Simulation summary

r2SCAN+U run on KCrNbF6 [I-4m2] (remark: the magnetic order is undecided) finished: net magnetic moment μ = 0.22 Bohr magnetons per atom
PBE run on tetragonal NaAgF4 [I4/mcm] finished: net magnetic moment μ = 0.00 Bohr magnetons per atom
r2SCAN run on RhIrO4 [P21/c] finished: net magnetic moment μ = 0.03 Bohr magnetons per atom
r2SCAN+D3 run on triclinic OH2SCl4 [P1] finished: net magnetic moment μ = 0.00 Bohr magnetons per atom
r2SCAN run on Cd4OF6 [P42/nmc] finished: net magnetic moment μ = 0.00 Bohr magnetons per atom
HSE06 run on tetragonal Ba2ReO4 [I4/mmm] finished: net magnetic moment μ = 0.00 Bohr magnetons per atom
r2SCANh run on trigonal LaThN2Cl [P3m1] finished: net magnetic moment μ = 0.00 Bohr magnetons per atom
r2SCAN+rVV10 run on tetragonal silver nitrate [I-4] finished: net magnetic moment μ = 0.00 Bohr magnetons per atom
r2SCAN+U run on monoclinic KFeCr2O8 [C2/m] finished: net magnetic moment μ = 0.00 Bohr magnetons per atom
r2SCAN+rVV10 run on rhombohedral K2Sn2O3 finished: net magnetic moment μ = 0.00 Bohr magnetons per atom
r2SCAN+rVV10 run on KVOF3 [Pc] finished: net magnetic moment μ = 0.00 Bohr magnetons per atom
r2SCAN run on rhombohedral U3PtP3 [R3m] finished: net magnetic moment μ = 1.12 Bohr magnetons per atom
r2SCAN+U run on Li5Fe3O8 [P1] finished: net magnetic moment μ = 0.00 Bohr magnetons per atom
r2SCAN+U run on tetragonal Ba3NiO5 [I4/mcm] finished: net magnetic moment μ = 0.44 Bohr magnetons per atom
PBEsol run on tetragonal MgZr2Ru [P4/mmm] finished: net magnetic moment μ = 0.00 Bohr magnetons per atom
PBE run on hexagonal MoPt3 [P63/mmc] finished: net magnetic moment μ = 0.00 Bohr magnetons per atom
r2SCAN run on B2 ZrRu [Pm-3m] finished: net magnetic moment μ = 0.00 Bohr magnetons per atom
PBE run on monoclinic Cs4EuSi2Se6 [C2] finished: net magnetic moment μ = 0.54 Bohr magnetons per atom
r2SCAN+U run on monoclinic Li2FeGaO4 [Pc] finished: net magnetic moment μ = 0.00 Bohr magnetons per atom
r2SCAN run on SmAu4Hg2 [I4/mmm] (remark: 4f moments left out) finished: net magnetic moment μ = 0.00 Bohr magnetons per atom
r2SCAN run on monoclinic Be2(BO3)Br [C2] finished: net magnetic moment μ = 0.00 Bohr magnetons per atom
r2SCAN+U run on triclinic AgMo2F14 [P-1] (remark: the magnetic order is undecided) finished: net magnetic moment μ = 0.06 Bohr magnetons per atom
PBE run on monoclinic NaY2FeO6 [P21/c] finished: net magnetic moment μ = 0.00 Bohr magnetons per atom
r2SCAN run on orthorhombic CoAlSi [Pnma] finished: net magnetic moment μ = 0.07 Bohr magnetons per atom
PBE run on tetragonal EuNi2Ge2 [I4/mmm] finished: net magnetic moment μ = 0.00 Bohr magnetons per atom
r2SCAN+U run on cubic Ac2MnPtO6 [Fm-3m] finished: net magnetic moment μ = 0.00 Bohr magnetons per atom
r2SCAN run on BeCN2 [P42/mmc] finished: net magnetic moment μ = 0.00 Bohr magnetons per atom
r2SCAN+rVV10 run on monoclinic lithium nickel oxide [P21/c] (remark: the magnetic order is undecided) finished: net magnetic moment μ = 0.25 Bohr magnetons per atom
r2SCAN run on tetragonal BeB2CN4 [I-4] finished: net magnetic moment μ = 0.00 Bohr magnetons per atom
r2SCAN+U run on monoclinic NiMnF4 [P21/c] finished: net magnetic moment μ = 0.00 Bohr magnetons per atom
r2SCAN run on orthorhombic EuNiAl4 [Cmcm] finished: net magnetic moment μ = 0.00 Bohr magnetons per atom
PBEsol run on monoclinic NaRhAs [P21/c] finished: net magnetic moment μ = 0.00 Bohr magnetons per atom